{"formula": "a single Ta adatom on monolayer MoSe2", "xc": "r²SCAN+rVV10", "remark": "the adatom is metastable, as it's lower once it enters or rearranges the surface", "nearest Se neighbor distance at the minimum-energy binding site [Å]": 2.49, "elevation above the unadsorbed surface's outermost atom at the energetically lowest site [Å]": 1.55, "Bader charge q in the most favorable site [e]": 0.85, "absolute Hirshfeld spin moment of the adatom at its most stable site [μB]": 2.73}